r2SCAN meta-GGA run on C40 TaGe₂ (space group P6₄22) finished: elastic stiffness constant C11 = 295 GPa, elastic stiffness constant C12 = 78.2 GPa, elastic stiffness constant C13 = 81.0 GPa, elastic stiffness constant C33 = 417 GPa, elastic stiffness constant C44 = 111 GPa
r2SCAN meta-GGA run on Y2Rh2CuSi3 (space group Amm2) finished: elastic stiffness constant C11 = 267 GPa, elastic stiffness constant C12 = 95.9 GPa, elastic stiffness constant C13 = 83.8 GPa, elastic stiffness constant C22 = 228 GPa, elastic stiffness constant C23 = 84.3 GPa, elastic stiffness constant C33 = 245 GPa
r2SCAN+U run on Sr₃CrSn₂O₉ (space group C2/m) finished: elastic stiffness constant C11 = 298 GPa, elastic stiffness constant C12 = 104 GPa, elastic stiffness constant C13 = 104 GPa, elastic stiffness constant C22 = 309 GPa, elastic stiffness constant C23 = 107 GPa, elastic stiffness constant C33 = 306 GPa
r2SCAN+rVV10 run on Ba₄Pd (space group P2/m) finished: elastic stiffness constant C44 = 9.6 GPa, elastic stiffness constant C55 = 2.0 GPa, elastic stiffness constant C66 = 8.6 GPa, elastic stiffness constant C15 = 0.2 GPa, elastic stiffness constant C25 = -0.1 GPa, elastic stiffness constant C35 = -3.2 GPa
r2SCAN meta-GGA run on Li₂Ca₄Si₄O₁₃ (space group P1̄) finished: elastic stiffness constant C45 = 0.6 GPa, elastic stiffness constant C46 = 0.1 GPa, elastic stiffness constant C56 = -5.8 GPa
r2SCAN+U run on CoSnF₄ (space group P1̄) finished: elastic stiffness constant C11 = 66.1 GPa, elastic stiffness constant C12 = 20.7 GPa, elastic stiffness constant C13 = 16.0 GPa, elastic stiffness constant C22 = 75.5 GPa, elastic stiffness constant C23 = 15.0 GPa, elastic stiffness constant C33 = 64.6 GPa
r2SCAN meta-GGA run on Ta3WMo (space group C2/m) finished: elastic stiffness constant C46 = -18.2 GPa
r2SCAN+rVV10 run on MgIn₄Bi₂ (space group Cmmm) finished: elastic stiffness constant C44 = 3.7 GPa, elastic stiffness constant C55 = 10.7 GPa, elastic stiffness constant C66 = 3.4 GPa
r2SCAN+U run on Cu₂Co(AsO₄)₂ (space group P1̄) finished: elastic stiffness constant C45 = -8.7 GPa, elastic stiffness constant C46 = 8.2 GPa, elastic stiffness constant C56 = -13.8 GPa
r2SCAN meta-GGA run on BaMgAsH (space group P3m1) finished: elastic stiffness constant C11 = 100 GPa, elastic stiffness constant C12 = 38.2 GPa, elastic stiffness constant C13 = 21.5 GPa, elastic stiffness constant C33 = 45.4 GPa, elastic stiffness constant C44 = 34.0 GPa, elastic stiffness constant C14 = -10.3 GPa
r2SCAN meta-GGA run on IrPt7 (space group Fm-3m) finished: elastic stiffness constant C11 = 362 GPa, elastic stiffness constant C12 = 247 GPa, elastic stiffness constant C44 = 80.6 GPa
r2SCAN+U run on Ca₄NiCo₃Si₈O₂₄ (space group P1) finished: elastic stiffness constant C24 = -13.4 GPa, elastic stiffness constant C25 = -5.0 GPa, elastic stiffness constant C26 = 8.6 GPa, elastic stiffness constant C34 = -15.0 GPa, elastic stiffness constant C35 = -8.3 GPa, elastic stiffness constant C36 = 5.3 GPa
r2SCAN meta-GGA run on Sc₄ZrO (space group C2/c) finished: elastic stiffness constant C44 = 47.4 GPa, elastic stiffness constant C55 = 52.8 GPa, elastic stiffness constant C66 = 49.2 GPa, elastic stiffness constant C15 = 4.6 GPa, elastic stiffness constant C25 = 6.0 GPa, elastic stiffness constant C35 = -3.4 GPa
r2SCAN+rVV10 run on ZrP₂S₆ (space group Fdd2) (remark: elastically unstable) finished: elastic stiffness constant C44 = 4.0 GPa, elastic stiffness constant C55 = -0.7 GPa, elastic stiffness constant C66 = 9.3 GPa
r2SCAN meta-GGA run on ScPt₂Ga₇ (space group I4/mmm) finished: elastic stiffness constant C11 = 177 GPa, elastic stiffness constant C12 = 49.8 GPa, elastic stiffness constant C13 = 89.9 GPa, elastic stiffness constant C33 = 176 GPa, elastic stiffness constant C44 = 50.5 GPa, elastic stiffness constant C66 = 32.0 GPa
r2SCAN meta-GGA run on BaTaO₂N (space group P4/mmm) finished: elastic stiffness constant C11 = 380 GPa, elastic stiffness constant C12 = 110 GPa, elastic stiffness constant C13 = 104 GPa, elastic stiffness constant C33 = 447 GPa, elastic stiffness constant C44 = 132 GPa, elastic stiffness constant C66 = 128 GPa